First-principles data

A surface Mo atom (bonded to 10 Mo, and to Br of the adsorbate; level with the adsorbate-free surface's top heavy atom; one of 2 alike) beside intact adsorbed HBr on clean (110) surface of molybdenum (areal coverage of 0.89 per square nanometer) was studied in r²SCAN+rVV10 (remark: at best metastable, as a reacted form is lower), where its Mo-Mo bond length (min) equals 2.67 angstrom, its d_max(Mo–Mo) equals 3.17 angstrom and its Mo(surface)-Br(adsorbate) bond distance equals 2.77 angstrom.